First-principles data

[DD-PBE0 on HSE06 geometries] wurtzite AlN [#186], Al vacancy next to a substitutional Zr impurity at the Al site (V(Al)–Zr(Al)), charge -1, spin 1/2, about C1 symmetry, nucleus: N with 4 Al at 1.89 to 1.90 Å, 2.89 Å from the atom with the most spin, the lower in isotropic coupling's size of 2 such: isotropic ¹⁴N hyperfine coupling a = 4.10 MHz, axial ¹⁴N hyperfine coupling b (A∥ = a + 2b) = 1.99 MHz, quadrupole coupling eQVzz/h of ¹⁴N = -0.04 MHz, net spin on the atom (in its Voronoi cell) = 0.034 electrons
[r2SCAN on HSE06 geometries] wurtzite GaN [P63mc], Ru on Ga's site, charge -1, spin 2, about Cs symmetry, nucleus: N with 3 Ga at 1.90 Å and 1 Ru at 2.15 Å, 2.15 Å from the atom with the most spin, mean of 2 alike (remark: the ground state is unsure; in a test radical the isotropic part was over 25% off the all-electron value): isotropic ¹⁴N hyperfine coupling a = 6.70 MHz, axial ¹⁴N hyperfine coupling b (A∥ = a + 2b) = 0.88 MHz
[PBEsol on HSE06 geometries] h-BN, N-on-B antisite next to a substitutional Be impurity at the B site (N(B)–Be(B)), at the measured lattice, charge 0, spin 1/2, about Cs symmetry, nucleus: N with 1 N at 1.38 Å and 2 B at 1.46 to 1.48 Å, 1.38 Å from the atom with the most spin: isotropic ¹⁴N hyperfine coupling a = -1.58 MHz, axial ¹⁴N hyperfine coupling b (A∥ = a + 2b) = 4.25 MHz, quadrupole coupling eQVzz/h of ¹⁴N = 4.87 MHz, net spin on the atom (in its Voronoi cell) = 0.076 electrons